First-principles data

crystal & symmetry & case & expt. & method & remark & total magnetic moment per atom [μB per atom] \\
\hline
PdCoOTe & #160 & - & - & PBE & - & 0.6 \\
MnI2 & #12 & +1.6% uniaxial strain along [010] & - & PBE & - & 0.0 \\
Au2Mn2OF6 & #227 & - & - & PBE+U & - & 0.7 \\
FePtPdNi & Pmmm & - & - & PW91 & - & 1.2 \\
In2Os2O7 & #227 & on the lattice of Bi2Os2O7 & - & PBEsol & - & 0.1 \\
bcc Ni & - & - & Ni (bcc, Im-3m): saturation moment per atom = 0.52 μB (film under 3.5 nm thick on GaAs(001)) & PBE & - & 0.6 \\
MnPtNi2 & #25 & -2% biaxial strain in the (001) plane & - & LDA & - & 1.1 \\
SrMnV2O8 & #11 & - & - & PBE+U & - & 0.2 \\
BaCr2Nb2O9 & Cmc21 & - & - & PBE+U & - & 0.4 \\
La2TiVO6 & #123 & - & - & PBE & - & 0.2 \\
Eu3Ni7B2 & #187 & - & - & PBE+U & - & 1.8 \\
Bi2MnAlO6 & #123 & - & - & LDA & doubtful & 0.3 \\
Ag7VO6 & R3 & - & - & r2SCAN & - & 0.0 \\
Li2CaV2O7 & #63 & - & - & r2SCAN & - & 0.0 \\
VCo6Ge3Si3 & #183 & - & - & rSCAN & - & 0.2 \\
Ca2TiRuO6 & #123 & - & - & PBEsol & doubtful & 0.1 \\
Y2Ti2O3S3 & #115 & - & - & PBEsol & - & 0.1 \\
triple perovskite Sr3NiTa2O9 & - & - & - & r2SCAN & - & 0.1 \\
CuFeS2O8 & #12 & - & - & PBE & - & 0.4 \\
PbFeO2 & #123 & - & - & r2SCAN & - & 1.0 \\
Ca3Mn2O7 & Cmcm & -3.6% biaxial strain in the (001) plane, other dimensions held & - & PBEsol & - & 0.5 \\
C14 Laves phase TiFe2 & P63/mmc & -0.8% biaxial strain in the (0001) plane & - & r2SCAN & doubtful & 1.0 \\
CoP2O4 & #135 & - & - & PBE+U & - & 0.0 \\
Na6Mn7O14 & R-3 & - & - & r2SCAN & - & 1.0 \\